formula; system; functional; remark; log10 of the rate constant of the reaction from the adsorbed state in s⁻¹ (250 °C)
amorphous SiO₂ with 4.1×10¹⁴ OH/cm²; "reaction O-[C4H12NSi]* + HfCp(OMe)3 → O-Hf(C5H5)(OMe)2* + [C4H12NSi]OMe (HfCp(OMe)3 = (cyclopentadienyl)trimethoxohafnium) at a full inhibitor layer of bis(dimethylamino)dimethylsilane (bound by SiMe2(NMe2)2 + H* → SiC4H12N* + C2H7N; 2.1 per nm²), less one molecule per cell,, 1.45 nm² cell, gas at 10 Pa"; transition-state theory on optB88-vdW//r2SCAN+rVV10; "not checked against measurements; from a constrained structure, not a true saddle; one patch of a glass that a learned potential made; the reference layer relaxed to a lower form; the slab has a lower form; with estimated vibrations"; -6.1